c-In2O3, Mo_In, charge +1, spin 1, on the In site with 6 O at a mean 2.19 Å, about C2 symmetry, nucleus: In with 6 O at 2.13 to 2.28 Å, 3.85 Å from the atom with the most spin, mean of 2 alike; DFT-HSE06; e²Qq/h of ¹¹⁵In 178 MHz; asymmetry parameter η 0.58; local spin population from Voronoi analysis 0.003 electrons; s-orbital spin population in the atom's PAW sphere 0.002 electrons; atomic p spin population ρ_p (PAW sphere) 0.001 electrons